Simulation summary

[r2SCAN+rVV10] ZrO2 (polar orthorhombic, Pca2_1) with Mg on 3.12% of cation sites and O-site vacancies of which 1.56% of O sites are compensating and 3.12% uncompensated, zero stress, single Zr31MgO61 SQS, single domain, axis 1 ∥ long axis, axis 3 ∥ P (fluorite reference): frozen-ion elastic constant C33 = 412 GPa